crystal  case  theory  remark  E<sub>v</sub> of WS<sub>2</sub> (vacuum level below the polar layer set to zero) [eV]  energy of the WS<sub>2</sub> conduction band minimum minus that of the polar layer [eV]  conduction-band minimum (CBM) energy of WS<sub>2</sub>, with the vacuum level below the polar layer set to zero [eV]
two-layer heterojunction with WS<sub>2</sub> above and polar α-In<sub>2</sub>Se<sub>3</sub> below  √7×√7 on 2×2 cells, rotated by 19°, the polar layer strained to fit, the polar layer's dipole away from WS2, which lies on its sixfold side  optB86b-vdW  not checked against measurements  -4.975  1.622  -3.084